Calculated properties

With DFT (PBEsol), we obtain for Ba3ZrSn2O9 (P-3m1) an E_f of -2.68 eV atom⁻¹.

With r2SCAN meta-GGA, we obtain for KLiMn3O7 (Fmmm) a net magnetic moment μ of 0.75 μB per atom.